First-principles data

[r2SCAN shifted to the HSE06 gap] PbMnPaO6 (lead manganese protactinium oxide) (C2, #5): n (λ = 589 nm, E at 30° to a) = 2.20, index of refraction at 589 nm for light polarized 32° from the c-axis = 2.25, refractive index nb at 589 nm = 2.35
[r2SCAN shifted to the HSE06 gap] RbH3As4O12 (P1, #1): n (λ = 589 nm, E at 37° to a) = 1.68, index of refraction at 589 nm for light polarized 20° from the c-axis = 1.70, RI at 589 nm (vibration direction 44° from b) = 1.71
[r2SCAN+rVV10 shifted to the HSE06 gap] K2AgIrCl6 (R-3): ordinary refractive index at 589 nm = 2.11, refractive index nc at 589 nm = 2.09
[r2SCAN+rVV10 shifted to the HSE06 gap] C10H9Cl2NO3 (P-1, #2): n (λ = 589 nm, E at 15° to a) = 1.62, RI at 589 nm (vibration direction 26° from b) = 1.95, index of refraction at 589 nm for light polarized 16° from the c-axis = 1.99
[r2SCAN+rVV10 shifted to the HSE06 gap] C5H12ClN3O2 (P21): index of refraction at 589 nm for light polarized 38° from the c-axis = 1.59, n (λ = 589 nm, E at 31° to a) = 1.66, refractive index nb at 589 nm = 1.72
[r2SCAN shifted to the HSE06 gap] CaP2S6 (C2/c, #15): n (λ = 589 nm, E at 25° to a) = 2.39, refractive index nb at 589 nm = 2.43, index of refraction at 589 nm for light polarized 11° from the c-axis = 2.52
[r2SCAN+rVV10 shifted to the HSE06 gap] C6H14N4O4S (C2/c, #15): index of refraction at 589 nm for light polarized 8° from the c-axis = 1.59, refractive index nb at 589 nm = 1.63, refractive index at 589 nm for light polarized almost perpendicular to the bc plane = 1.69
[r2SCAN+rVV10 shifted to the HSE06 gap] RbTlCuBr4 (rubidium thallium copper bromide) (P-1, #2): index of refraction at 589 nm for light polarized 48° from the c-axis = 1.81, RI at 589 nm (vibration direction 30° from b) = 2.12, refractive index at 589 nm for light polarized almost perpendicular to the bc plane = 3.47
[r2SCAN+rVV10 shifted to the HSE06 gap] C11H18Cl3N3O3 (Pc, #7): n (λ = 589 nm, E at 56° to a) = 1.60, refractive index nb at 589 nm = 1.63, index of refraction at 589 nm for light polarized 31° from the c-axis = 1.72
[r2SCAN+rVV10 shifted to the HSE06 gap] Ba2SiSe2S2 (P2_1/m, #11): refractive index nb at 589 nm = 2.29, refractive index at 589 nm for light polarized almost perpendicular to the bc plane = 2.31, index of refraction at 589 nm for light polarized 10° from the c-axis = 2.38
[r2SCAN shifted to the HSE06 gap] Nb4O5 (niobium oxide) (P4_2/nmc, #137): ordinary refractive index at 589 nm = 3.98, refractive index nc at 589 nm = 3.75
[r2SCAN shifted to the HSE06 gap] LiGeTaO5 (P2_1/c, #14): refractive index along a* (λ = 589 nm) = 1.85, refractive index nb at 589 nm = 1.89, refractive index nc at 589 nm = 1.94
[r2SCAN shifted to the HSE06 gap] Li4ZnSe3 (lithium zinc selenide) (Cc, #9): refractive index at 589 nm for light polarized almost perpendicular to the bc plane = 2.25, refractive index nb at 589 nm = 2.27, index of refraction at 589 nm for light polarized 6° from the c-axis = 2.27
[r2SCAN+rVV10 shifted to the HSE06 gap] KNaTe (Pnma): RI at 589 nm (along a) = 2.19, refractive index nb at 589 nm = 2.19, refractive index nc at 589 nm = 2.22
[r2SCAN+rVV10 shifted to the HSE06 gap] Rb2LaCeSe4 (rubidium lanthanum cerium selenide) (P2/m, #10): index of refraction at 589 nm for light polarized perpendicular to the ab-plane = 2.05, refractive index nb at 589 nm = 2.16, RI at 589 nm (along a) = 2.17
[r2SCAN+rVV10 shifted to the HSE06 gap] YAgBr4 (yttrium silver bromide) (C2/m, #12): n (λ = 589 nm, E at 13° to a) = 1.96, refractive index nb at 589 nm = 2.02, index of refraction at 589 nm for light polarized 15° from the c-axis = 2.03
[r2SCAN shifted to the HSE06 gap] CsS2AtO8 (C2/m): refractive index at 589 nm for light polarized almost perpendicular to the bc plane = 1.55, refractive index nb at 589 nm = 1.81, index of refraction at 589 nm for light polarized 6° from the c-axis = 1.84
[r2SCAN+rVV10 shifted to the HSE06 gap] RbPrIn2Br6 (rubidium praseodymium indium bromide) (R3, #146): ordinary refractive index at 589 nm = 2.07, refractive index nc at 589 nm = 2.03
[r2SCAN+rVV10 shifted to the HSE06 gap] Ag2MnSnTe4 (silver manganese tin telluride) (Pmn2_1, #31): RI at 589 nm (along a) = 3.18, refractive index nb at 589 nm = 3.15, refractive index nc at 589 nm = 3.40
[r2SCAN+rVV10 shifted to the HSE06 gap] BeRe2O8 (P-3m1): ordinary refractive index at 589 nm = 2.06, refractive index nc at 589 nm = 2.08
[r2SCAN+U shifted to the HSE06 gap] Cu2CoO3 (copper cobalt oxide) (Pmmn, #59): RI at 589 nm (along a) = 3.34, refractive index nb at 589 nm = 2.48, refractive index nc at 589 nm = 2.23
[r2SCAN+rVV10 shifted to the HSE06 gap] C15H18N2O2 (P1, #1): RI at 589 nm (vibration direction 28° from b) = 1.58, n (λ = 589 nm, E at 26° to a) = 1.81, index of refraction at 589 nm for light polarized 48° from the c-axis = 2.09
[r2SCAN shifted to the HSE06 gap] LiAg3Np2S6 (lithium silver neptunium sulfide) (C2/m, #12): index of refraction at 589 nm for light polarized 15° from the c-axis = 2.83, refractive index nb at 589 nm = 3.17, n (λ = 589 nm, E at 25° to a) = 3.43
[r2SCAN shifted to the HSE06 gap] CuScS2 (copper scandium sulfide) (P2/m, #10): refractive index nc at 589 nm = 3.32, refractive index nb at 589 nm = 3.38, RI at 589 nm (along a) = 3.52
[r2SCAN+rVV10 shifted to the HSE06 gap] Cs2La4Cu4S9 (cesium lanthanum copper sulfide) (C2/m, #12): n (λ = 589 nm, E at 28° to a) = 2.61, refractive index nb at 589 nm = 2.69, index of refraction at 589 nm for light polarized 45° from the c-axis = 2.75
[r2SCAN shifted to the HSE06 gap] AgCrTiSe4 (silver chromium titanium selenide) (Ima2, #46): RI at 589 nm (along a) = 3.19, refractive index nb at 589 nm = 3.28, refractive index nc at 589 nm = 3.64
[r2SCAN shifted to the HSE06 gap] Be4H7Br (Pmn2_1, #31): RI at 589 nm (along a) = 1.79, refractive index nb at 589 nm = 1.78, refractive index nc at 589 nm = 1.76
[r2SCAN shifted to the HSE06 gap] Cs3AgF5 (cesium silver fluoride) (P4/mbm, #127): ordinary refractive index at 589 nm = 1.58, refractive index nc at 589 nm = 1.61
[r2SCAN shifted to the HSE06 gap] Ga2BaSiO6 (C2/c, #15): refractive index along a* (λ = 589 nm) = 1.68, refractive index nb at 589 nm = 1.69, refractive index nc at 589 nm = 1.77
[r2SCAN+U shifted to the HSE06 gap] LaUO2Cl2 (P4mm): ordinary refractive index at 589 nm = 2.19, refractive index nc at 589 nm = 2.12
[r2SCAN shifted to the HSE06 gap] LiSn2F5 (lithium tin fluoride) (Cc, #9): refractive index at 589 nm nearly normal to the ab plane = 1.81, n (λ = 589 nm, E at 5° to a) = 1.88, refractive index nb at 589 nm = 1.90
[r2SCAN+rVV10 shifted to the HSE06 gap] Rb2SeBr2Cl4 (I4/mmm, #139): ordinary refractive index at 589 nm = 2.25, refractive index nc at 589 nm = 2.57